First-principles data

Calculations on Ti2RuNi2Pt5 [P4/mmm] with GGA-PBEsol yield a magnetization M of 0.07 μB/atom. With HSE, we obtain for SnMn3 [#194] a magnetization M of 2.64 μB/atom. Calculations on Cu5Co [#10] with r²SCAN yield a magnetization M of 0.29 μB/atom. With r2SCAN+rVV10, we obtain for MnNiZn6 [I4/mmm] (at 3 GPa) a magnetization M of 0.00 μB/atom. Calculations on CoRu7W2 [#156] with HSE yield a magnetization M of 0.16 μB/atom. Calculations on a sheet of CrSbS4 with HSE (remark: not the ground state) yield a magnetization M of 0.48 μB/atom. With GAM, we obtain for SnMnSr [#129] (pressurized to 2 GPa) a magnetization M of 0.00 μB/atom. With BEEF-vdW, we obtain for Nb8AlCo3Mo4 [Pm-3m] a magnetization M of 0.17 μB/atom. With HSE06+D3(BJ), we obtain for PtVTiS6 [#8] (-3% biaxial strain parallel to (010)) a magnetization M of 0.11 μB/atom. With r²SCAN, we obtain for CrAg5P [P4/mmm] (remark: not the ground state) a magnetization M of 0.66 μB/atom. With DFT-LDA, we obtain for GaAl2Mn [#194] (moments aligned in the same direction) a magnetization M of 0.23 μB/atom. Calculations on FeBr3 [R-3] with HISS yield a magnetization M of 0.00 μB/atom.